* C8H8N18O8 [P-1, No. 2]: r2SCAN+D4 calculated smallest direct gap 1.930 eV
* YGeNO2 [Imma, No. 74]: M05 calculated smallest direct gap 3.764 eV
* AgF2H [R-3m, No. 166], at a pressure of 8 GPa: DFT (PBEsol) calculated smallest direct gap 1.679 eV
* C6H10Cl4N4Pt [P-1, No. 2]: rVV10 calculated smallest direct gap 2.190 eV
* SnAg2Cl6 [R-3, No. 148]: RS-DDH calculated smallest direct gap 4.074 eV
* CuGaSeS [P-4]: SCAN+rVV10 calculated smallest direct gap 0.808 eV [lab value: CuGaSeS (I-42d): optical gap = 1.92 eV (absorption)]
* HfIn2SiO7 [Cm, No. 8], +0.8% [001] uniaxial strain: HSE06 hybrid DFT calculated smallest direct gap 4.493 eV, energy relative to the unstrained cell 0.241 meV/atom, uniaxial stress, positive in tension 0.862 GPa
* HgPbSe2 [P3m1, No. 156]: LC-ωPBE calculated smallest direct gap 5.119 eV
* Ag2CaS2 [P-3m1, No. 164], at a pressure of 10 GPa: evGW@r2SCAN calculated smallest direct gap 2.274 eV, median energy of the optical transitions 6.877 eV
* InGa4PAs4 [R3m], at 6 GPa: r2SCAN meta-GGA calculated smallest direct gap 0.846 eV
* BaAu2GeS2Se2 [P21212], on the lattice of SrAu2GeS2Se2: DFT (PBEsol) calculated smallest direct gap 0.570 eV
* Al3GaO4 [C2], +2% biaxial strain in the (001) plane, other dimensions held: DFT (PBEsol) calculated smallest direct gap 2.495 eV